DFT results

When the band of the bend of SiH bonded to three Si (4 modes per cell) at the reacting site before the step H* + H* → H2(g) (at the two atoms of one dimer (Si-H and Si-H)) on otherwise clean Si(001)-2×1 (2.4 nm² cell) is calculated with rev-vdW-DF2 (remark: not checked against measurements), the infrared intensity (per cell, field normal to the surface) is 0.2 km/mol.
We ran rev-vdW-DF2 on the band of the umbrella of CH3 bonded to C (3 modes per cell) at the reacting site after the step N-H* + Hf(NEtMe)4 → N-Hf(NEtMe)3* + HNEtMe on α-cristobalite SiO2(101) at a coverage of 4.9 NH2 nm⁻² (in-plane cell area of 1.6 nm²) (remark: not checked against measurements; one of several forms of this termination; the product may have lower forms) and found that its infrared intensity (per cell, field normal to the surface) is 2.7 km/mol.